| Formula | lab value | Functional | Remark | Result |
|---|---|---|---|---|
| tetragonal Ca4As2O(001) covered by orthorhombic Si2CN4(100) | - | r2SCAN+rVV10 with HSE06 band edges | - | valence offset (film less substrate) -2.07 eV; conduction offset (film less substrate) 1.84 eV |
| CaWO4(112) (scheelite type)/Ru(0001) interface | - | r2SCAN+rVV10 | - | spacing 1.68 Å |
| tetragonal Zr3GeO8(001) deposited on fcc Cu(100) | - | r2SCAN+rVV10 | an idealized interface; this method failed its lab check | inverse interface capacitance with relaxed ions 0.9 m²/F; added equivalent oxide thickness with relaxed ions 0.3 Å |
| La2O3(0001) (A-type sesquioxide type)/Ti(0001) interface | - | r2SCAN+rVV10 with HSE06 band edges | - | electron barrier 0.94 eV |
| TiO2(101) [P42/mnm] covered by hexagonal WS2(0001) | - | r2SCAN+rVV10 with HSE06 band edges | - | valence offset (film less substrate) 1.98 eV; conduction offset (film less substrate) 0.11 eV |
| GaAs0.3125Sb0.6875/AlAs0.5625Sb0.4375 on AlAs0.5625Sb0.4375(001) | - | HSE06+SOC | - | electron barrier from the first layer into the second 0.196 eV; hole barrier from the first layer into the second 0.705 eV; theoretical first layer's gap 0.652 eV; theoretical second layer's gap 1.554 eV |
| monoclinic ZrS3(001) deposited on trigonal La2O2S(0001) | - | r2SCAN+rVV10 | - | work of separation 0.41 J/m²; shortest distance across 3.29 Å; interface dipole -0.10 eV |
| zinc-blende AlSb(100) covered by cubic GaSb(100), coincidence cell 2 | the interface of GaSb with AlSb: conduction band offset = 0.5 eV (in size, superlattice, photoemission) | HSE06 | this method missed its lab check | conduction offset (film less substrate) -0.43 eV |
| tetragonal InGaAs2(100) [zincblende (110)] deposited on monoclinic BiSe2(100) | - | r2SCAN+rVV10 | - | work of separation 1.12 J/m²; shortest distance across 2.42 Å; interface dipole 0.56 eV |
| cubic V3Sb(111) on rhombohedral RbTmS2(0001) | - | r2SCAN+rVV10 with HSE06 band edges | this method failed a lab check: a barrier's change between two metals on one substrate; 4f levels left out | electron barrier 2.87 eV; hole barrier 0.31 eV |
| hcp Lu(0001) on tetragonal ZrO2(101) | - | r2SCAN+rVV10 with HSE06 band edges | this method failed a lab check: a barrier's change between two metals on one substrate | electron barrier 0.99 eV; hole barrier 4.70 eV |
| rhombohedral BiFeO3(11-20) deposited on orthorhombic CaTiO3(001) | - | r2SCAN+rVV10 | - | work of separation 2.50 J/m²; shortest distance across 1.92 Å; interface dipole 0.83 eV |